Simulation summary

According to PBE0-D3(BJ)//ωB97X-D3(BJ), the electron-induced fragmentation of gas-phase SnCl into Cl⁺, a neutral tin atom and 2 outgoing electrons (remark: not checked against measurements; an atom's spin-orbit lowering may be too small) has a thermodynamic threshold (T = 0 K) of 16.86 eV.